At the HSE level, a carbon dangling bond back-bonded to three silicon atoms near the interface of SiO2 on the polar basal faces of 4H-SiC (model #2) (1.0 Å deep in 4H-SiC, interface 2, C-face (000-1) 4H-SiC/SiO2) (remark: one site in one model; one charge is only metastable; this method failed its lab check) shows a +1/0 CTL referenced to the 4H-SiC VBM of -0.26 eV, an ε(+1/0) relative to the conduction band minimum of 4H-SiC, measured downward of 3.40 eV, a thermodynamic transition level ε(+1/0) relative to the valence band maximum of amorphous SiO2 of 2.46 eV and an Ec − E(+1/0), amorphous SiO2 of 5.01 eV.